DFT results

Al₄CrFe₅ (P4/mmm), ε_[001] = +1.5%, uniaxial; MACE-MPA-0 (machine-learned potential); energy relative to the unstrained cell 1.002 meV/atom; uniaxial stress, positive in tension 1.743 GPa